Calculated properties

[rev-vdW-DF2] Bi2SeTe2 (R3m, rhombohedral): mean atomic volume = 33 Å3/atom